Computed values

Calculations on substitutional Be on the Ga site at a pure-edge threading dislocation (b = a) in hexagonal gallium(III) nitride in P6_3mc (Burgers vector 1/3⟨11-20⟩, line along [0001], glide plane (1-100), core structure: 5/7 ring, one defect per 10.4 Å of line) with r²SCAN yield a nearest-neighbor distance of Be in bulk, q = -1 of 1.83 Å and a q_Löwdin(Be), bulk, defect charge -1 of 1.56 e. Calculations on Be_In at the In core of the Lomer edge dislocation in cubic indium(III) phosphide in F-43m (Burgers vector 1/2⟨110⟩, line along ⟨110⟩, glide plane (001), core structure: 5/7 ring, one defect per 16.7 Å of line) with r²SCAN (remark: the crystal between the cell's cores is strongly sheared) yield a distance between Be and its closest neighboring atom at the core, charge +1 of 2.10 Å, a Loewdin partial charge of the beryllium atom at the dislocation core, for overall defect charge +1 of 1.36 e, a separation between the most favourable binding site and the centre of the dislocation core in charge state +1 of 3.1 Å and a percentage excess in Voronoi volume, in the pristine core, at its preferred site in charge state +1 of 5.7 %.